Calculated properties

According to r2SCAN meta-GGA, europium chromium manganese antimonide (Eu2CrMnSb4) (space group Imm2, no. 44) has a largest single-site spin moment (m_max) of 6.807 μB.